DFT results

Calculations on H2 adsorbed on amorphous TiO2 with 4.1 OH per nm², carrying the product of O-H* + Ru(tmm)(CO)3 → O-Ru(CO)3(tmm·H)* (1.46 nm² cell) with r2SCAN+rVV10 (remark: one patch of a glass that a learned potential made) yield a difference in cell dipole moment, after minus before adsorption (positive if its positive end points outward) of -0.03 e Å, a zero-point vibrational energy correction to E_ads of 0.09 eV and an entropy change on adsorption (harmonic approximation, 250 °C, 1 bar) of -91 J/(mol K).